We ran r2SCAN meta-GGA on beta1-Ni3Si and found that its occupation n_3d per Ni atom is 8.9, its band center ε_3d − EF of occupied Ni states is -2.19 eV, its occupation n_3p per Si atom is 3.0 and its band center ε_3p − EF of occupied Si states is -5.14 eV.